| formula | space group | case | method | result | experimental value |
|---|---|---|---|---|---|
| MgTi11Si8 | P4/m | -1.6% biaxial strain in the (001) plane | DFT (PBE) | density of states within about 0.4 eV of the Fermi energy 0.750 states/eV per atom; E_strain 6.896 meV/atom; mean in-plane stress (negative in compression) -4.117 GPa | - |
| iron | I4/mmm | - | WC+SOC | density of states within about 0.4 eV of the Fermi energy 1.304 states/eV per atom; highest spin moment of any atom 1.517 μ_B | Fe (γ (fcc), Fm-3m): ordered moment = 0.7 μB (for Fe, approximate, metastable γ-Fe at low temperature) |